{"formula": "ordered InSe0.5S0.5", "case": "2D form, 2L, θ = 180°, Se atop S", "xc": "hybrid DFT (HSE06)", "remark": "doubtful", "electron affinity [eV]": 4.48}
{"formula": "PtNiSe2", "case": "sheet", "xc": "PBE+D3(BJ)", "density of states within about 0.2 eV of the Fermi level [states/eV per atom]": 0.625}
{"formula": "TiTa2VC2", "sg": "#6", "xc": "DFT (r2SCAN)", "volume [Å³ per atom]": 12.8}
{"formula": "dibismuth tritelluride", "case": "2D form", "xc": "RPBE+D3", "theoretical smallest direct gap [eV]": 1.237}
{"formula": "yttrium orthoniobate", "sg": "#4", "lab value": "YNbO4 (C2/c): band gap = 4.1 eV", "xc": "GW (G0W0@PBE)", "theoretical band gap [eV]": 4.37}
{"formula": "NaLiNb2O6", "sg": "#146", "case": "superlattice, 1/1 stacking", "xc": "HSE06@PBE", "theoretical band gap [eV]": 5.13}
{"formula": "SrCaH4", "sg": "P4/mmm", "case": "1 + 1 superlattice", "xc": "PET-OMat-S+D3(BJ) (machine-learned potential)", "formation energy [eV per atom]": -0.60}
{"formula": "Hf2ZrCBN", "sg": "#7", "case": "superlattice, 2/2 stacking", "xc": "PET-OMat-S (machine-learned potential)", "shear modulus (Hill average) [GPa]": 147.8, "Young's modulus (Hill average) [GPa]": 359.1}
{"formula": "Sb2SeTe2", "case": "2D form, two monolayers stacked with a 180° twist, selenium above deeper-lying tellurium", "xc": "PBE+D3(BJ)", "remark": "doubtful", "ionization energy [eV]": 4.39}
{"formula": "HfZrCN", "sg": "#187", "case": "superlattice, 4/4 stacking", "xc": "DFT-PBE", "volume [Å³ per atom]": 12.4}
{"formula": "LuSbPNF2", "sg": "#25", "case": "superlattice, 1/1 stacking", "xc": "DFT-PBE", "volume [Å³ per atom]": 16.7}
{"formula": "Pd3CoSe2Te2", "sg": "#156", "xc": "DFT-PBE", "formation energy [eV per atom]": -0.23}